Simulation summary

r²SCAN with HSE06 band edges predicts that ZrMo2 on GaN(0001) (remark: this method failed its lab check) has an n-type Schottky barrier of 2.04 eV and a p-type Schottky barrier of 1.11 eV. HSE06 with r²SCAN's spin-orbit shift gives MoSeTe on PtSe2 a calculated band gap of the bottom layer of 1.741 eV and a calculated band gap of the top layer of 1.592 eV. HSE06 hybrid DFT gives Te_Si at the C54-TiSi2(111)/Si(001) interface (areal density 1.12 × 10¹⁴ cm⁻²) (remark: an idealized interface; the same calculation in r2SCAN failed its lab check) an E(Si site, interior of Si) − E(main interface site) of 2.07 eV, an energy at the substitutional site in the third Si atomic layer relative to the main interface site of 0.35 eV, an energy change on moving the impurity from the main interface site to a substitutional site in the first silicon atomic layer of 0.00 eV and a substitutional impurity energy on the Si site in bulk C54-TiSi2, relative to the main interface site of 1.20 eV. r²SCAN+rVV10 gives TmN(100)/rhombohedral LaAlO3(01-12) a minimum interfacial distance of 2.20 Å. r²SCAN+rVV10 predicts that Pd(100)/LaPd3(100) has a W_sep of 3.41 J m⁻², a minimum interfacial distance of 2.58 Å and an interfacial contact potential of 2.10 eV. HSE06 + SOC predicts that the interface of Al0.9375Ga0.0625N with Al0.5625Ga0.4375N on GaN(0001) (remark: this method failed a lab check: barrier for holes) has a VBM of the first layer relative to the second layer of -0.138 eV. r²SCAN+rVV10 with HSE06 band edges predicts that Ag2ZnSiS4(010) with a tetragonal PbTiO3(100) overlayer has a VBM of the film relative to the substrate of -0.54 eV and a CBM of the film relative to the substrate of -0.66 eV. r²SCAN with HSE06 band edges predicts that crystalline NbWC2 on amorphous HfO2 with 2 O/nm² between them (remark: a learned potential made the glass; doubtful) has a p-type Schottky barrier of 2.958 eV. r²SCAN+rVV10 predicts that SrAu2O4(100)/Cu2HgSiS4(110) has a W_sep of 1.33 J m⁻², a minimum interfacial distance of 1.88 Å and an interfacial dipole of 0.69 eV. r²SCAN+rVV10 gives NiSb2(010)/AlGaN2(010) [wurtzite (10-10)] (remark: this method failed a lab check: work of separation) a W_sep of 1.33 J m⁻². r²SCAN+rVV10 predicts that ZrTe(10-10)/ZnSnP2(110) has a minimum interfacial distance of 2.76 Å and an interfacial dipole of 0.04 eV. a dielectric-dependent hybrid + SOC predicts that the interface of Ba0.5Sr0.5TiO3 with SrHfO3 on LaAl0.25In0.75O3(001) has a VBM of the first layer relative to the second layer of 0.935 eV, a calculated band gap of the first layer of 3.150 eV and a calculated band gap of the second layer of 6.388 eV. r²SCAN+rVV10 gives Ti2AlN(0001)/NiSi3P4(102) a minimum interfacial distance of 2.37 Å and an interfacial dipole of -0.10 eV. r²SCAN with HSE06 band edges predicts that Gd3Si5 on Si(001), with segregated Y (remark: this method failed its lab check; 4f levels left out) has an n-type Schottky barrier of 0.29 eV and a p-type Schottky barrier of 0.83 eV. r²SCAN+rVV10 with HSE06 band edges predicts that hexagonal MoTe2(0001) with a Cu2ZnSiS4(010) overlayer has a VBM of the film relative to the substrate of -0.12 eV and a CBM of the film relative to the substrate of 1.37 eV. r²SCAN+rVV10 with HSE06 band edges gives a Ti2GaN(10-10) contact on InGaO3(0001) (remark: this method failed a lab check: a barrier's change between two metals on one substrate) an n-type Schottky barrier of -0.50 eV and a p-type Schottky barrier of 3.80 eV. r²SCAN+rVV10 predicts that Ta2AlC(0001)/CuAlTe2(103) (remark: this method failed a lab check: work of separation) has a W_sep of 2.85 J m⁻². r²SCAN+rVV10 with HSE06 band edges predicts that Pt(111)/corundum-structured Ga2O3(01−12) has an n-type Schottky barrier of 1.77 eV. As measured, Pt on Ga2O3 (β) has a Schottky barrier for electrons of 1.01 eV (single crystal, (-201) face, Richardson plot). r²SCAN+rVV10 predicts that MnIr(112)/GdGaO3(100) has a minimum interfacial distance of 1.84 Å and an interfacial dipole of -0.34 eV. r²SCAN+rVV10 with HSE06 band edges gives GeS(100) with a Ba3V2O8(01-15) overlayer a VBM of the film relative to the substrate of -2.78 eV and a CBM of the film relative to the substrate of 0.88 eV. r2SCAN meta-GGA predicts that amorphous Si0.7Ti0.3O2 on top of GaN (remark: a learned potential made the glass) has a gate dielectric density of 2.359 g/cm^3 and an insulator's high-frequency relative permittivity ε∞ of 2.533. HSE06 + SOC predicts that the interface of GaAs0.1875Sb0.8125 with In0.1875Al0.8125Sb on GaSb(110) has a CBM of the second layer relative to the first layer of 0.677 eV, a VBM of the first layer relative to the second layer of 0.198 eV, a calculated band gap of the first layer of 0.312 eV and a calculated band gap of the second layer of 1.187 eV. r²SCAN+rVV10 predicts that TiRu(110)/AlP(110) has a minimum interfacial distance of 2.42 Å and an interfacial dipole of -0.09 eV. r²SCAN+rVV10 with HSE06 band edges gives InGaSb2(100) [zincblende (110)] with a cubic CdSe(110) overlayer (remark: not checked against measurements) a VBM of the film relative to the substrate of -1.40 eV and a CBM of the film relative to the substrate of -0.12 eV. r²SCAN+rVV10 predicts that ErMg(100)/Ti6O(0001) has a W_sep of 2.95 J m⁻², a minimum interfacial distance of 2.79 Å and an interfacial contact potential of -1.56 eV. r²SCAN+rVV10 with HSE06 band edges predicts that SiSe2(100) with a 4H SiC(10-10) overlayer has a VBM of the film relative to the substrate of -0.06 eV and a CBM of the film relative to the substrate of 0.43 eV. r²SCAN+rVV10 with HSE06 band edges predicts that Fm-3m PtSn2(110) on F-43m ZnS(110) (remark: this method failed a lab check: a barrier's change between two metals on one substrate) has an n-type Schottky barrier of 1.81 eV and a p-type Schottky barrier of 1.60 eV. r2SCAN meta-GGA predicts that the Ag/AlGaSb2(110) interface has an interface energy of 0.65 J m⁻². r²SCAN+rVV10 with HSE06 band edges gives a LiZn(100) contact on ThOTe(001) (remark: this method failed a lab check: a barrier's change between two metals on one substrate) an n-type Schottky barrier of -0.41 eV and a p-type Schottky barrier of 0.95 eV. r²SCAN+rVV10 predicts that Ag(111)/YF3(001) has a metal–substrate distance of 2.38 Å. r²SCAN with HSE06 band edges predicts that the Zr2Cu/GaAs(110) interface (remark: this method failed its lab check) has an n-type Schottky barrier of 0.44 eV and a p-type Schottky barrier of 0.79 eV. r²SCAN+rVV10 gives P63/mmc Pt2Si3(0001) on Pmc21 ScAlN2(010) [wurtzite (10-10)] (remark: this method failed a lab check: work of separation) a W_sep of 2.87 J m⁻².